Compound	Space group	Case	Method	Formation energy [eV]
hexagonal AuV4C2S	P-6m2, No. 187	neutral S-on-Au antisite, 32-atom supercell, elemental reference states	DFT-r2SCAN	-0.52